Calculated properties

Crystal & Method & Remark & E_b of the adatom relative to the free atom (negative = bound) [eV] \\
\hline
a single Ru adatom on Cu(100) with In in a quarter of its top layer & DFT-PBEsol & the same calculation in r2SCAN+rVV10 missed its lab check on metal adatoms; the adatom is metastable, as it's lower once it enters or rearranges the surface; the added element's arrangement is assumed & -4.452 \\